First-principles data

We ran r2SCAN meta-GGA on BaPd4In2 (I4/mcm) and found that its reflectivity for light of wavelength 450 nm is 43 %, its reflectivity for light of wavelength 550 nm is 50 %, its reflectivity for light of wavelength 633 nm is 55 % and its reflectivity for light of wavelength 650 nm is 55 %.